Within RPBE, Mg segregated at the fcc Ir Σ5 (210)[001] symmetric tilt GB (1.21 solute atoms/nm²) (remark: the same calculation in r2SCAN missed its lab check) is found to have an energy change on moving the solute from its most stable bulk Ir site to the most stable segregation site (negative if bound) of -0.59 eV.